1. glassy SiO2, reaction Si-O + HCl → Si-Cl + H-O of one molecule with one Si-O bond, attack on Si bonded to 4 O, cleaving one typical 1.61 Å bond to O that bridges 2 Si at 158°: r2SCAN+rVV10 (remark: this method missed its lab check on reaction energies; a learned potential made the glass) reaction free energy (25 °C, 1 bar of each gas) 1.61 eV, reaction free energy (400 °C, 1 bar of each gas) 2.19 eV, reaction free energy (900 °C, 1 bar of each gas) 2.92 eV
2. amorphous InGaZnO4 of low density (5.24 g/cm³), In atom (bonded to 5 O at 2.07 to 2.26 Å), defect-free, quenched sample 6: r2SCAN (remark: such values missed their lab check, which had only other elements; a learned potential made the glass) C_Q(¹¹⁵In) 93 MHz, electric-field-gradient (EFG) asymmetry η 0.29